{"formula": "amorphous SiO2 with a surface OH density of 4.1 nm⁻²", "case": "band of the umbrella of CH3 bonded to N (4 modes per cell) at the reacting site after the step O-H* + SiMe2(NMe2)2 → O-SiMe(NMe2)2* + CH4, 1.5 nm² cell", "xc": "rev-vdW-DF2", "remark": "not checked against measurements; one small patch, and a learned potential made the glass; the product may have lower forms", "IR intensity per cell from the dynamic dipole normal to the surface [km/mol]": 0.9}
{"formula": "hydroxylated monoclinic HfO2(-111), with 2.3 terminal OH and 2.3 bridging OH per nm²", "case": "band of the bend of CH bonded to two C (mixed with the bend of OH bonded to two Hf; the 8th highest in wavenumber of 9 such; one mode per cell) at the reacting site after the step OH* + aniline → NHPh* + H2O, 1.3 nm² cell", "xc": "rev-vdW-DF2", "remark": "not checked against measurements; the product may have lower forms", "IR intensity per cell from the dynamic dipole normal to the surface [km/mol]": 3.1}
{"formula": "otherwise hydrogen-saturated 2×1 silicon (001) surface", "case": "band of the bend of SiH bonded to Cl and two Si (the higher in wavenumber of 2 such; one mode per cell) at the reacting site before the step Cl* + H* → HCl(g) (with one atom from each of two neighbouring top atoms that aren't dimerised (SiH-Cl and SiH-H); each site atom also has an outer H), 2.4 nm² cell", "xc": "r²SCAN+rVV10", "remark": "not checked against measurements; this method's intensities are noisy on Si and Ge, and weak ones by twofold or more", "IR intensity per cell from the dynamic dipole normal to the surface [km/mol]": 16}
{"formula": "bare AlN(10-10)", "case": "band of the symmetric N-C stretch of CH3 bonded to N (mixed with the rock of CH3 bonded to N; one mode per cell) at the reacting site after the step SiMe3(NMe2) → SiMe3* + NMe2*, 0.9 nm² cell", "xc": "DFT (PBEsol)", "remark": "not checked against measurements; the product may have lower forms", "IR intensity per cell from the dynamic dipole normal to the surface [km/mol]": 11}
{"formula": "(0001) surface of β-Si3N4 bearing 6.0 NH2 and 6.0 NH per square nanometer", "case": "band of the antisymmetric N-H stretch of weakly hydrogen-bonded NH2 bonded to Si (the higher in wavenumber of 2 such; one mode per cell) at the reacting site after the step Mo(CO)6 → Mo(CO)5* + CO, 1.5 nm² cell", "xc": "DFT (PBEsol)", "remark": "not checked against measurements; the product may have lower forms", "IR intensity per cell from the dynamic dipole normal to the surface [km/mol]": 24}
{"formula": "hydroxylated h-La2O3(0001) (10.0 OH nm⁻²)", "case": "band of the bend of OH bonded to three La (mixed with the bend of OH bonded to two La; the 4th highest in wavenumber of 6 such; 5 modes per cell), 1.2 nm² cell", "xc": "rev-vdW-DF2", "remark": "not checked against measurements; one of several forms of this termination", "IR intensity per cell from the dynamic dipole normal to the surface [km/mol]": 50}
{"formula": "α-Al2O3(0001) surface without adsorbates", "case": "band of the torsion of CH3 bonded to Si (2 modes per cell) at the reacting site after the step SiMe3(NMe2) → SiMe3* + NMe2*, 1.4 nm² cell", "xc": "rev-vdW-DF2", "remark": "not checked against measurements; the product may have lower forms", "IR intensity per cell from the dynamic dipole normal to the surface [km/mol]": 0.4}
{"formula": "OH/H-terminated GaN(10-10) (one OH on each surface Ga, one H on each surface N)", "case": "band of the antisymmetric Ga-N stretch of NH bonded to three Ga (mixed with the skeletal bend at NH bonded to three Ga; skeletal bend at Ga bonded to three N and O; 11 modes per cell), 1.0 nm² cell", "xc": "rev-vdW-DF2", "remark": "not checked against measurements; less sure, as it couples to atoms that were held", "IR intensity per cell from the dynamic dipole normal to the surface [km/mol]": 1.9}
{"formula": "Ge(100)-(2×1), with one H on each dimer atom", "case": "band of the antisymmetric N-C stretch of CH3 bonded to N (mixed with the skeletal bend at Ge bonded to three Ge and N; rock of CH3 bonded to N; one mode per cell) at the reacting site after the step Ge-H* + SiMe3(NMe2) → Ge-NMe2* + SiHMe3, 1.3 nm² cell", "xc": "DFT (PBEsol)", "remark": "not checked against measurements; the product may have lower forms", "IR intensity per cell from the dynamic dipole normal to the surface [km/mol]": 2.4}
{"formula": "clean Ru(0001) surface", "case": "band of the symmetric Ru-N stretch of N bonded to two C and two Ru (mixed with the motion of the slab's own bonds; one mode per cell) at the reacting site before the step NMe2* + H* → HNMe2 (earlier: HNMe2 dissociates at a bond to H), 1.0 nm² cell", "xc": "DFT (PBEsol)", "remark": "not checked against measurements", "IR intensity per cell from the dynamic dipole normal to the surface [km/mol]": 1.7}